According to MS-B86bl, Cu6SiO8 (space group F-43m) has a magnetic moment per atom of 0.40 Bohr magnetons per atom.